{"formula": "wurtzite InN", "sg": "P63mc", "case": "Ti on In's site, charge +1", "xc": "r2SCAN", "d(Ti–N) for the 4 closest N atoms [Å]": 1.96, "force constant k of the Ti–N stretch (4 nearest N atoms) [eV/Å²]": 9.2}